Within harmonic transition-state theory on optB88-vdW//rev-vdW-DF2, Al(C<sub>2</sub>H<sub>5</sub>)<sub>3</sub>(ads) → Al(C<sub>2</sub>H<sub>5</sub>)<sub>2</sub>(ads) + C<sub>2</sub>H<sub>5</sub>(ads) on RuAl(100) (Al termination, F precoverage 11.2 nm⁻²) (1.07 nm² cell) (remark: the same calculation in rev-vdW-DF2 missed its lab check on clean surfaces' barriers; the layer rearranges into a higher form than its reference, and a lower one may exist; any barrier to entering the layer is left out; may be too fast, as any rise to the separated fragments isn't counted) is found to have a log10 of the reaction probability per collision from the gas (300 °C, if the layer doesn't block it) of 0.0.
boundary diffusion of the substitutional-Nb/Al-site-vacancy pair along the Σ3 (112) symmetric tilt boundary with [1-10] tilt axis in CsCl-type IrAl was studied in RPBE (remark: not checked against measurements), where its segregation energy from the same defect in bulk IrAl (negative if bound) equals -0.43 eV.
the gas-phase dissociation Nb(O)HEt2⁻ (rearranged) → NbHEt2⁻ (rearranged) + O was studied in ωB97M-V//ωB97X-D3(BJ) (remark: not checked against measurements), where its dissociation energy at 0 K equals 7.98 eV.
A Zn atom (bonded to 4 O; 3.65 Å from the defect) at an O vacancy holding one H (charge -1; as H on metal; the missing O was bonded to 2 Ga and 1 Zn; nearest metals Ga at 1.5 Å, Ga at 1.5 Å, Zn at 2.0 Å, Zn at 3.8 Å and In at 3.8 Å) in am-InGaZnO<sub>4</sub> was studied in r²SCAN (remark: such values missed their lab check; a learned potential made the glass; metals trap two of the electrons, and in HSE06 such forms are almost never as stable as charge +1), where its quadrupole coupling C_Q of ⁶⁷Zn equals -12.3 MHz and its field-gradient asymmetry η equals 0.16.
Within r²SCAN, an interstitial P atom in Ga<sub>7</sub>AlAs<sub>8</sub> in F-43m (an ordered alloy) is found to have a distance from the P atom to its nearest neighbour, Ga (charge +1) of 2.22 Å, a distance from the P atom to its nearest neighbour, Ga (charge 0) of 2.29 Å and a distance from the P atom to its nearest neighbour, Ga (charge -1) of 2.24 Å.
Within r²SCAN+rVV10, the reaction La-O + HF → La-F + H-O of one molecule with one La-O bond in La<sub>2</sub>Hf<sub>2</sub>O<sub>7</sub> in non-crystalline form (at one 2.28 Å bond picked for a low product, with the attacked La bonded to 7 O, and the leaving O to 3 La at angles of 91° and 147° to the bond, in the product) (remark: a learned potential made the glass; other bonds change too; the molecule falls apart with no barrier) is found to have a distance from the attacked La to the leaving O of 2.82 Å, a distance from the attacked La to the molecule's F of 2.39 Å, a distance from the molecule's F to the transferred H of 2.39 Å and a distance from the leaving O to the transferred H of 0.98 Å.
the aqueous cleavage of the Si-Cl bond of Si(SiH3)3-Cl (a cluster model of silicon after a halogen's etch) by OH⁻ (no further explicit waters, etchant at 1 mol/L, direct path with no adduct) was studied in ωB97M-V/SMD//B3LYP-D4 (remark: this method missed its lab check; no saddle was found, so a constrained structure stands in for it; with so few waters the separated reactants lie too high, so the etchant seems too reactive), where its Gibbs energy of the transition state relative to the separated reactants (Si-O forms and Si-Cl breaks, 25 °C) equals 20.2 kJ/mol.
Within HSE06 on r²SCAN geometries, a Zn atom (bonded to 4 O; 3.64 Å from the defect) at an O vacancy (charge +2; the missing O was bonded to 2 In and 1 Zn; nearest metals Zn at 2.3 Å, In at 2.3 Å, In at 2.8 Å, In at 3.1 Å and In at 3.2 Å) in amorphous InGaZnO_x (In/Ga/Zn molar ratio 2/1/3) (remark: such values missed their lab check; a learned potential made the glass; the sign means little, as η is near 1) is found to have a quadrupole coupling C_Q of ⁶⁷Zn of -12.5 MHz.